Sr5Ta4O15 (P-3m1); DFT-r2SCAN; separation between the self-trapped electron level and the bottom of the conduction band 0.98 eV; energy gain on self-trapping of an excess electron 0.33 eV
C2 In2 Ta3 (P6_3/mmc), (0001) face; DFT-r2SCAN; surface energy σ 1.06 J m⁻²
NaPt3AgB (P6/mmm); DFT-r2SCAN; mass per unit volume 12.26 g/cm3; formation energy ΔE_cp relative to the most competing phases 48 meV atom⁻¹; energy of cohesion 4.89 eV per atom; electronic DOS g(E_F) 0.25 per eV per atom
Ag7 N16 P8 Rh1 (P2), (010) face; DFT-r2SCAN; surface energy σ 1.25 J m⁻²
double perovskite Sr2YNbO6, (001) face; DFT-r2SCAN; surface energy σ 1.15 J m⁻²
Ge1 Ni1 O3 (R-3), (10-14) face; DFT-r2SCAN; surface energy σ 1.32 J m⁻²
Al1 Ba2 Bi1 O6 (P6_3mc); DFT-r2SCAN; average volume per atom 13.8 Å3/atom
Au1 Cu3 I4 (P-43m); r²SCAN+rVV10; mass per unit volume 6.58 g/cm3; formation energy ΔE_cp relative to the most competing phases 110 meV atom⁻¹; energy of cohesion 2.83 eV per atom
Al2 Be1 N4 Si1 (I-4), (110) face; DFT-r2SCAN (remark: may be polar); surface energy σ 2.92 J m⁻²
Al2 Li1 N6 Ta1 W2 (Cmc2_1); DFT-r2SCAN; compression modulus 260 GPa
N13 Sc9 Ti3 (R3); DFT-r2SCAN; compression modulus 191 GPa
H1 O3 V1 (P-1); r²SCAN+U+rVV10; shear modulus μ 26 GPa; modulus of elasticity 63 GPa
phenakite-type LiGaGeO4, hydrogen interstitial; the study of a defect (r²SCAN, against HSE06's band edges, with one trapped carrier's self-interaction removed); defect formation energy E_f (E_F at midgap, most favorable chemical potentials) 0.23 eV
Ga2 Mo3 O12 (Ia-3d); r²SCAN+U; average volume per atom 14.7 Å3/atom
Au1 Co2 Ge4 (R-3m); DFT-r2SCAN; calculated E_gap 0.00 eV
Ba1 Bi1 Sn2 (R-3m), (01-15) face; r²SCAN+rVV10; electron work function 3.44 eV